First-principles data

| crystal | symmetry | system | theory | remark | E$_{form}$ [eV atom⁻¹] |
|---|---|---|---|---|---|
| cubic Ta$_6$InSn | No. 200 | - | r²SCAN | - | 0.01 |
| HfNbMoS6 | R3 | - | rVV10 | not the ground state | -1.13 |
| tetragonal VMoPt$_8$ | No. 83 | - | SevenNet-0 (machine-learned potential) | - | -0.35 |
| hexagonal Nb$_3$HfSi$_2$Sn$_2$ | No. 187 | - | r²SCAN | - | -0.30 |
| monoclinic PtAuSe$_2$ | No. 10 | - | mBEEF | doubtful: it includes the strain energy of another functional's geometry | -0.17 |
| Ni2Au2Sn3 | Amm2 | - | r²SCAN | - | 0.08 |
| Zn6TiO8 | Fm-3m | - | TM | - | -1.69 |
| orthorhombic Ni$_3$Au$_2$AgBi$_2$ | No. 38 | - | r²SCAN | - | 0.26 |
| tetragonal Zn$_4$MnSe$_4$Te | No. 82 | - | GGA-PBEsol | - | -0.52 |
| NbMoO5 | Pmma | - | r²SCAN | - | -2.38 |
| orthorhombic SrAg$_2$SnS$_4$ | No. 23 | - | PBEsol+SOC | doubtful: it includes the strain energy of another functional's geometry | -0.73 |
| trigonal BaMgAg$_2$As$_2$O$_8$ | No. 147 | - | WC | doubtful: it includes the strain energy of another functional's geometry | -1.54 |
| Bi4S3Te3 | R3m | - | rev-vdW-DF2 | - | -0.36 |
| NaCl-type CoN | - | - | rSCAN | doubtful: it includes the strain energy of another functional's geometry | 0.36 |
| Hf2PtTe6 | R-3 | - | SCAN | doubtful: it includes the strain energy of another functional's geometry | -0.67 |
| tetragonal Sc$_2$MnPt$_9$ | No. 139 | I4/mmm ordered phase, 67% dissimilar pairs | GGA-PBEsol | not the ground state | -0.79 |
| tetragonal AgCu$_2$TiSe$_4$ | No. 121 | - | SevenNet-l3i5 (machine-learned potential) | - | -0.45 |
| monoclinic ZrTi$_3$Ni$_4$In$_2$Sb$_2$ | No. 5 | - | HSE | - | -0.59 |
| PtAl4Ga | P4/mmm | - | PET-OMat-S (machine-learned potential) | - | -0.47 |
| tetragonal Fe$_5$Al$_4$Ge | No. 123 | - | HSE | doubtful: the cell isn't fully relaxed | 0.10 |
| cubic KVBr$_6$ | No. 216 | - | r²SCAN | - | -1.18 |
| monoclinic PdCu$_4$ | No. 12 | - | SevenNet-l3i5 (machine-learned potential) | - | -0.06 |
| tetragonal Na$_2$HF | No. 123 | - | PET-MAD-S 1.6+D3(BJ) (machine-learned potential) | - | -1.67 |
| tetragonal Ba$_5$Sr$_3$Ca$_2$Zn$_2$ | No. 107 | I4mm ordered phase, 53% dissimilar pairs | r2SCAN+SOC | doubtful: it includes the strain energy of another functional's geometry | -0.04 |
| GeP2O6F2 | P-3 | - | r2SCAN+D3(BJ) | - | -2.41 |
| Ni3Au | I4/mmm | - | MACE-MPA-0 (machine-learned potential) | - | 0.10 |
| Cs4BeAsP | R3m | - | WC | - | -0.40 |
| orthorhombic BaNd$_2$O$_4$ | No. 63 | - | GGA-PBEsol | - | -3.21 |
| CoCu5 | P2/m | - | r²SCAN | doubtful: it includes the strain energy of another functional's geometry | 0.09 |
| WAsS5 | C2/c | - | r²SCAN | - | -0.18 |
| orthorhombic MgRhCuZn | No. 47 | - | RPA@r2SCAN | - | -0.34 |
| tetragonal LiAg$_4$Zn$_4$ | No. 139 | - | HSE | - | -0.10 |